Simulation summary

compound & symmetry & method & K_0 [GPa] \\
\hline
Ba4Ni4SiGe7 & Cm & r2SCAN meta-GGA & 69 \\
Y5IrRhO12 & C2, No. 5 & DFT (PBEsol) & 161 \\
Nb3Ag2 & Fmmm, No. 69 & DFT (PBEsol) & 163 \\
NiAu2Sb6 & P-31m & DFT (PBEsol) & 84 \\